First-principles data

| compound | space group | system | experiment | method | remark | result |
|---|---|---|---|---|---|---|
| bare (001) face of TiSi2 in the C54 structure (Strukturbericht notation) | - | reaction Hf(NMe2)4 → Hf(NMe2)3* + NMe2* (Hf(NMe2)4 = tetrakis(dimethylamido)hafnium) at a full inhibitor layer of bis(dimethylamino)dimethylsilane (bound by SiMe2(NMe2)2 → SiC4H12N* + C2H6N*; 1.3 per nm²), 10 Pa gas pressure, 1.57 nm² cell | - | transition-state theory on optB88-vdW//r2SCAN+rVV10 | not checked against measurements; a product has no bond to the surface, and might desorb; the inhibitors move aside, over an unknown barrier; the product can fall back, so it assumes a further step that takes 1 s; the slab has a lower form; with estimated vibrations | base-10 logarithm of the per-site net rate in s⁻¹ at 150 °C, assuming no competing reactions -39.0; base-10 logarithm of the per-site net rate in s⁻¹ at 250 °C, assuming no competing reactions -35.2; base-10 logarithm of the per-site net rate in s⁻¹ at 350 °C, assuming no competing reactions -32.6 |
| ZnGaInO4 | P2/m | point defect Se_{O}, cation-ordered model, O sublattice site surrounded by 1 Ga + 3 In at 2.15 Å on average, spin moment 1 μB at charge +1 and 0 μB at charge 0, higher-energy local minimum at charge +1 | - | HISS | one charge is never the lowest (negative U); such values missed their lab check | reorganization energy in charge state +1, from the optimized geometry of charge state 0 0.84 eV; Huang–Rhys factor S for relaxation in charge state +1 from the geometry of charge state 0 28; effective harmonic phonon energy of the q = +1 potential energy curve in the +1/0 configuration coordinate diagram 24 meV; reorganization energy in charge state 0, from the optimized geometry of charge state +1 1.08 eV; Huang–Rhys factor S for relaxation in charge state 0 from the geometry of charge state +1 33; effective harmonic phonon energy of the q = 0 potential energy curve in the +1/0 configuration coordinate diagram 28 meV |
| tetragonal Hf0.5Zr0.5O2:Ce (P42/nmc, Ce at 6.25% of cations) | - | on a (111) polar-phase template at 0% epitaxial strain, in its own energetically favored orientation, one Hf15Zr15Ce2O64 quasirandom configuration | - | r²SCAN | not checked against measurements | mean optical dielectric constant 5.04 |
| layer of atomic N on the Al-terminated θ-CuAl2(001) surface | - | 5.5 nitrogen atoms per square nanometer | - | r2SCAN+rVV10 on rescaled rev-vdW-DF2 geometries | the same calculation in rev-vdW-DF2 missed its lab check on pure metals | mean adsorption energy per N atom (N taken from gaseous NH3 minus 3/2 H2, negative if exothermic) -0.77 eV |
| amorphous GaZnO_x (Ga/Zn = 1/1) | - | Ga atom (neighbours O at 1.83, 1.91, 1.92 and 1.95 Å; nearest metal Zn at 2.78 Å; 1.81 Å from the defect) at an O vacancy (charge +1; the missing O was bonded to 2 Ga and 2 Zn; nearest metals Ga at 1.8 Å, Ga at 1.8 Å, Zn at 2.3 Å, Zn at 2.4 Å and Zn at 3.5 Å) | - | HSE06 on r2SCAN geometries | a learned potential made the glass; this form is never the stable one in HSE06 | s-channel spin population in the atom's projector augmented-wave sphere 0.009 electrons; atomic p spin population (PAW sphere) 0.011 electrons; local d spin magnetization in the PAW sphere 0.008 electrons |
| a-SiO2 surface at a free OH coverage of 1.4 per nm² | - | one impact of a neutral 25 eV Ar atom, incident along the normal, aimed at a point 0.1 Å from the middle of the widest gap between the top atoms, on a line that passes 0.78 Å from O 3.4 Å below the top and 1.48 Å from Si 3.7 Å below the top, slab at 0 K, depths below the host's highest atom, negative above it | - | r2SCAN molecular dynamics | one trajectory, not a mean; a learned potential made the glass | depth coordinate of the projectile at time 34.4 fs 2.60 Å; depth coordinate of the projectile at time 47.3 fs 3.12 Å; depth coordinate of the projectile at time 137.3 fs 2.67 Å; depth coordinate of the projectile at time 183.8 fs 0.98 Å; depth coordinate of the projectile at time 213.8 fs -0.19 Å; depth coordinate of the projectile at time 258.8 fs -1.98 Å |
| atomic Cl adsorbed on Al/Sc-terminated Al3Sc(111) | - | - | - | detailed balance with unit sticking on r2SCAN+rVV10//rev-vdW-DF2 | the same calculation in rev-vdW-DF2 missed its lab check on binding energies | log10 of the rate constant for desorption in s⁻¹ at 200 °C -28.9; log10 of the rate constant for desorption in s⁻¹ at 300 °C -21.4; log10 of the rate constant for desorption in s⁻¹ at 400 °C -16.1 |
| Al(111) slab with a single S-for-Al substitution at 2.4 Å depth | - | S shifts off the site during geometry optimization | - | RPBE on rescaled rev-vdW-DF2 geometries | the same calculation in rev-vdW-DF2 missed its lab check on pure metals | substitution energy ΔE_sub (S reservoir: H2S gas minus H2, Al reservoir: solid Al) 0.63 eV; E_seg (vs. equivalent site 4.7 Å deep, negative when this site is preferred) -0.23 eV |
| P21/c ZrO2 with 3.12% of the cations replaced by Sc and 3.12% by V | - | 0 GPa, Zr30ScVO64 quasirandom supercell, single configuration | - | r²SCAN | - | mean static k value at fixed strain 21.2; smallest eigenvalue of the static ε_r tensor at zero strain change 17.0; intermediate principal static dielectric constant at constant strain 22.0; largest principal static relative permittivity ε^S 24.5 |
| gaseous InMe2(dmp) | - | name: (3-dimethylaminopropyl)dimethylindium (DADI) | - | ωB97X-D3(BJ) | - | Hirshfeld partial charge on indium 0.47 e; Hirshfeld charge per methyl ligand -0.23 e; Hirshfeld charge on the 3-dimethylaminopropyl ligand 0.00 e |
| an O vacancy near the interface of amorphous HfO2 on amorphous In2O3 | - | 1.3 Å into the amorphous In2O3 from interface 1, at a site bonded to 1 Hf + 3 In | - | HSE06 | one site in one model; one charge is only metastable; a nearby site is lower; a lower state of another sort isn't counted; not converged with the cell's size; a lower structure may be missing; this method missed its lab check; includes rebonding | ΔQ (+2/0) 16.1 amu^½ Å |
| F atom transfer from adsorbed SiF3 to the Si-terminated Mo5Si3(110) surface, leaving SiF2* | - | - | - | optB88-vdW//rev-vdW-DF2 | the same calculation in rev-vdW-DF2 missed its lab check | reaction barrier measured from the adsorbed reactant 0.62 eV |
| SiH2Cl* dissociation to SiHCl* + H* over the Ru/Si-terminated CsCl-type RuSi(110) slab | - | - | - | rev-vdW-DF2 | this method missed its lab check | reaction barrier measured from the adsorbed reactant 0.52 eV |
| diamond-cubic Ge | - | point defect Ag_{Ge}, net magnetization 1 μB (q = 0), 2 μB (q = -1) | Ge (Fd-3m): defect level above the valence band = 0.13 eV (for Ag, acceptor, first of three levels), defect level below the conduction band = 0.29 eV (for Ag, acceptor) | r²SCAN | the spin is unsure; depends on the cell's size; this method missed its lab check | acceptor ionization energy (-/0) 0.18 eV; (-/0) CTL below the CBM 0.26 eV |
| 3C-SiC | F-43m | P_{Si}-V_{C} pair, ground-state structure at each charge state q | - | HSE06 | not checked against measurements | trace of the relaxation volume tensor for q = +1, E_F at the VBM -2.4 Å^3; relaxation volume in charge state +1 with the Fermi level at the conduction band minimum -2.8 Å^3; ∂E^f/∂ε_biax, (001) plane, tensile ε > 0, q = +1, E_F = VBM 46 meV/%; strain derivative of the defect formation energy for uniaxial stress along [110] (tensile strain positive), charge state +1, E_F at the VBM, minimum over defect orientations -61 meV/%; formation energy change per unit tensile strain under [110] uniaxial stress, highest value over orientations, q = +1, E_F at the valence band maximum 109 meV/% |
| aqueous conversion of [Ti(OH)4(H2O)2] and C6H8O7 into [Ti(C6H5O7)(OH)(H2O)2] with elimination of 3 H2O | - | ligand, in any protonation state: citrate | - | r2SCAN-D4/SMD//B3LYP-D4 with no outer waters | not checked against measurements, and ωB97M-V/SMD's mean absolute error on binding constants is 8.1 log units | log_10 K (25 °C) 13.4 |
| clean RuAl(110) surface | - | surface Ru atom (bonded to 6 Al and 4 Ru, and to 2 O and Ru of the adsorbate; 0.1 Å above the adsorbate-free surface's top heavy atom; one of 2 alike) beside intact adsorbed RuO4, 1.00 nm⁻² coverage | - | PBEsol ΔSCF on r2SCAN+rVV10 geometries | its lab check passed, but had no case like this; partly dissociated, with a bond stretched by over 18%; at best metastable, as a reacted form is lower | ΔBE(Ru 3d5/2) vs. the substrate peak 0.75 eV |
| LaLiGe2 | Pnma | DFT-r2SCAN optimised structure, b_0 < a_0 < c_0 | - | r2SCAN + SOC + Boltzmann transport with a constant mean free path | the same calculation in r2SCAN missed its lab check; so anisotropic that a polycrystal's value can lie far from the mean | Hall carrier density at 295 K from the absolute value of the average Hall coefficient 2.65 ×10²² cm⁻³; Hall mobility per nanometre of carrier mean free path (T = 295 K) 0.497 cm2/V·s |
| R-type (parallel) bilayer GaSe with the stacking sequence AbbA BccB | - | stacking read from the bottom up, capitals denote anions, doped in a symmetric double-gate geometry, carrier temperature 300 K, ions clamped, steps taken as upper minus lower vacuum after extrapolating each to halfway between the outermost atomic planes | - | rev-vdW-DF2 with spin-orbit coupling | the same calculation in r2SCAN+rVV10 missed its lab check | potential jump when doped with 3×10¹³ h⁺/cm² -17.1 mV; potential jump when doped with 1×10¹³ h⁺/cm² -21.7 mV; potential jump when doped with 0.3×10¹³ h⁺/cm² -23.9 mV; electrostatic potential jump in the absence of free carriers -24.9 mV; step in electrostatic potential with 0.3×10¹³ excess electrons per cm² -24.7 mV; step in electrostatic potential with 1×10¹³ excess electrons per cm² -23.9 mV |
| gaseous VMe⁺ | - | quartet, cation of: methylvanadium | - | ωB97X-D3(BJ) | a structure keeps a stray imaginary mode | zero-point vibrational energy 0.889 eV; highest normal-mode frequency (harmonic) 3119 cm⁻¹ |
| COH(a) → OH(a) + C(a) on the rhodium (111) surface | - | - | - | r2SCAN+rVV10//rev-vdW-DF2 | not checked against measurements; the slab's lower magnetic state isn't used | ΔE_rxn (species adsorbed separately) 0.31 eV |
| B-doped wurtzite Ga0.75Sc0.25N with B on 4.17% of cation sites | - | stress-free, Ga34Sc12B2N48 SQS supercell, one configuration, monodomain | - | r2SCAN+rVV10 | - | clamped-ion contribution to the piezoelectric constant e33 -0.89 C/m²; e33, ionic part 2.35 C/m²; clamped-ion elastic stiffness C33 389 GPa |
| Si in place of Hf at the 180° domain wall on (010) in polar orthorhombic (Pca21) HfO2 | - | with the tetragonal pattern kept and the polar layers in register, at -1% biaxial strain across the polar axis, charge 0, defect at (0, 0, 0) of the non-polar parent's cell, one defect per 53 Å² of wall | - | LDA on r2SCAN+rVV10 geometries | not checked against measurements; the wall slides freely from some places; the wall is held partway through a step, so it depends on the defects' spacing | defect binding energy at the domain wall, where positive values favor binding 0.764 eV |
| formation of the VH⁺/O⁻ ion pair in electron collisions with free V(O)H molecules | - | - | - | ωB97M-V//ωB97X-D3(BJ) | not checked against measurements; unsure, as CCSD(T) disagrees | thermochemical reaction threshold ΔE(0 K) 11.63 eV |
| monoclinic HfO2 | P21/c | Mo on Hf's site, charge +1, spin 1/2, about C1 symmetry, nucleus: Mo with 7 O at 1.89 to 2.26 Å, part of the defect and with the most spin | - | PBEsol on HSE06 geometries | - | spin density integrated over the atom's Voronoi cell 0.760 electrons |
| surface reaction IrCl(ads) + H(ads) → Ir(ads) + HCl(ads) on Ir(111) | - | - | - | RPBE//rev-vdW-DF2 | only an estimate, as no saddle converged; the top lies below the separated reactants or products | activation barrier with respect to the separately adsorbed reactants 1.97 eV |
| a-Si3N4 slab terminated by NH2 (4.3 nm⁻²) and NH (4.3 nm⁻²) | - | reaction N-H* + SiH(NMe2)3 → N-Si(NMe2)3* + H2 (SiH(NMe2)3 = tris(dimethylamino)silane), 10 Pa gas pressure, 1.16 nm² cell | - | transition-state theory on rev-vdW-DF2//r2SCAN+rVV10 | this method missed its lab check on sticking probabilities; its edge-sharing tetrahedra may be unusually reactive; one patch of a glass that a learned potential made; the adsorbed and transition states count from slightly different forms of the surface; the slab has a lower form; with estimated vibrations | base-10 logarithm of the per-site net rate in s⁻¹ at 150 °C, assuming no competing reactions -15.6; base-10 logarithm of the per-site net rate in s⁻¹ at 250 °C, assuming no competing reactions -13.1; base-10 logarithm of the per-site net rate in s⁻¹ at 350 °C, assuming no competing reactions -11.4; base-10 logarithm of the per-site net rate in s⁻¹ at 450 °C, assuming no competing reactions -10.2 |
| Ag adatom defect on a suspended 1T-SnS2 monolayer | - | - | - | r2SCAN+rVV10 | depends on the cell's size; a carrier spreads over the cell; not checked against measurements | binding energy of the free neutral atom to the sheet (positive if bound) 1.79 eV |
| gaseous SnHBr3 | - | name: tribromohydridotin | - | ωB97M-V//ωB97X-D3(BJ) | - | proportion of Br 4p character in the vertically ionised molecular orbital 99 %; r_rms of the orbital vacated on vertical ionisation 2.2 Å |
| rutile TiO2 with 1 Ti replaced by Hf in a supercell of 8 formula units | - | P-1 structure, constrained to the RuO2 lattice in the (101) film plane | - | r2SCAN+rVV10 | not checked against measurements; for one orientation of the dopants | ⟨Ti–X⟩ bond length 1.944 Å; minimum first-shell bond length R_min of Ti 1.895 Å; Ti effective coordination number 5.9; largest deviation of Ti from its ideal lattice site 0.10 Å; ⟨Hf–X⟩ bond length 2.044 Å; minimum first-shell bond length R_min of Hf 2.021 Å |
| an O vacancy with added S near the interface of amorphous SiO2 on amorphous InGaZnO4 (model 2) | - | 1.2 Å into the amorphous InGaZnO4 from interface 1 | - | HSE06 | one site in one model; not checked against measurements | E_b(S) at constant q = +1 (vs. free S atom, E_b > 0 means bound) 3.52 eV |
| gas-phase reaction Mn2(CO)10 → 2 Mn(CO)5 | - | - | - | CCSD(T)//PBE0-D3(BJ) | not checked against measurements; a large T1 diagnostic; the dimer is a loose pair | dissociation enthalpy at 298 K 201.2 kJ mol⁻¹ |